DFT results

mBEEF predicts that tetragonal MgLa₃Y₂ (space group P4/mmm) has a D(E) averaged from about 0.2 eV below to about 0.2 eV above E_F of 1.424 states/eV per atom.
r²SCAN+D3(BJ) gives triclinic Hf₂TiSe₃S₃ (space group P1) (P = 6 GPa) a lowest optical phonon frequency at Γ (imaginary shown as negative) of 65.33 1/cm.